DFT results

CrCo5As (space group P4/mmm), neutral antisite cobalt on the chromium sublattice, 28-atom cell by PBEsol+DMFT -> maximum long-time d-shell magnetic moment in the paramagnetic phase 0.960 Bohr magnetons, highest instantaneous on-site magnetic moment of the d electrons 2.130 Bohr magnetons
Li2UTe3 (space group C2/m), (010) surface, 19.1 Å film by PET-OMat-S+D3(BJ) (machine-learned potential) -> surface energy σ 1.02 J m-2
VAlO3(100) (space group P21/m), 14.7 Å film by PBEsol+U (remark: not the ground state) -> E_vac − E_VBM 5.56 eV
LaZn2GaAl (space group Imm2) by PET-MAD-S 1.6 (machine-learned potential) (remark: without LO-TO splitting) -> highest-frequency Γ mode without LO–TO splitting 260 cm⁻¹
MgTi3C (space group Pm-3m), Pb substituting for Mg, 1 in 7 by MS0 -> DOS near E_F (about ±0.4 eV) 0.578 states/eV per atom
Ce2N2Se(11-20) (space group P-3m1), 3.9 Å film by DFT (PBEsol) -> electron affinity 3.18 eV
Cd8S5Te3 (space group Cm) by DFT (r2SCAN) -> a-axis lattice constant 28.45 Å, unit-cell parameter b 4.336 Å, cell length c 7.498 Å
Ba4TiRu3O12 (space group R-3m), potassium replacing barium (site 2 of 2), 1 in 8 by DFT (PBEsol) -> DOS near E_F (about ±0.4 eV) 0.458 states/eV per atom, spin polarisation in the vicinity of the Fermi level -6.45 %, net spin magnetization integrated over the cell 4.8 Bohr magnetons, max. atomic spin moment m_s 0.692 Bohr magnetons
RhCoZnGa (space group F-43m), neutral antisite rhodium on the cobalt sublattice, 32-atom cell by DFT (r2SCAN) -> average outward displacement of the defect's nearest neighbors 0.031 Å, maximum host-atom displacement 0.033 Å
Co3GaAl2In (space group C2/m) by DFT (PBEsol) -> DOS near E_F (about ±0.4 eV) 0.571 states/eV per atom, spin polarisation in the vicinity of the Fermi level 1.20 %, max. atomic spin moment m_s 0.296 Bohr magnetons
Bi2O2Se (space group C2/c), (100) surface, 16.5 Å film by WC -> calculated band gap E_g 1.43 eV
CaZnGe(11-20) (space group P63/mmc), 6.4 Å film by DFT (r2SCAN) (remark: doubtful) -> DOS near E_F (about ±0.2 eV) 0.432 states/eV per atom
Cs2TlSb (space group Imm2) by hybrid DFT (HSE06) -> calculated direct band gap 0.894 eV
Cr3WMo2C6 (space group P3m1), neutral carbon vacancy (site 2 of 6), 48-atom cell, from the pure elements by r2SCAN+SOC (remark: doubtful: it includes the strain energy of another functional's geometry) -> E_f 2.15 eV
Ba4N2HBr(11-20) (space group R-3m), 10.0 Å film by hybrid DFT (HSE06) -> calculated direct band gap 1.620 eV
PdPt3Cu4 (space group Im-3m) by N12 (remark: doubtful: it includes the strain energy of another functional's geometry) -> E_mix (ref. PdCu and PtCu, both Pm-3m) -6.624 meV per atom